DFT results

Formula, Case, Method, Remark, "Energy cost of removal at the easiest site found, with any ligands abstracted from the surface [eV]"
bare SrO-terminated tetragonal SrTiO3(001) after adsorption of 7.4 HF per nm², "removal of one surface atom as SrF2(g), 1.21 nm² cell", r2SCAN+rVV10, "not checked against measurements; a rebuilt layer, which a real surface needn't reach; an upper bound", 4.54
"GaN(0001) with every outermost Ga singly capped (OH:H2O = 3:1), after adsorptive uptake of 3.8 HF nm⁻²", "removal of one surface atom as NH3(g), 1.05 nm² cell", HSE06//r2SCAN+rVV10, "not checked against measurements; a rebuilt layer, which a real surface needn't reach; an upper bound; the polar slab has an unscreened field; the starting surface has a lower form", 1.38
"Ge(110), with one H on each top Ge atom, after adsorbing 0.7 HF per nm²", "removal of one surface atom as GeHF(g), 1.36 nm² cell", HSE06//r2SCAN+rVV10, "not checked against measurements; a rebuilt layer, which a real surface needn't reach; an upper bound", 3.32
"Si(111), with one OH on each top Si atom, after replacing 2.6 OH per nm² by Cl", "removal of one surface atom as SiCl2(g), 1.15 nm² cell", r2SCAN+rVV10, not checked against measurements; an upper bound, 5.58
"(11-20) face of 4H-SiC, initially bare, after uptake of 11.2 H per square nanometre", "removal of one surface atom as CH4(g), 1.07 nm² cell", HSE06//r2SCAN+rVV10, not checked against measurements; an upper bound, 4.54
initially unpassivated HfN(100) with fluorine adsorbed to an areal density of 14.7 atoms/nm², "removal of one surface atom as HfF4(g), 0.81 nm² cell", r2SCAN+rVV10, "not checked against measurements; a rebuilt layer, which a real surface needn't reach; an upper bound; r2SCAN+rVV10's magnetism here may be an artefact", 3.74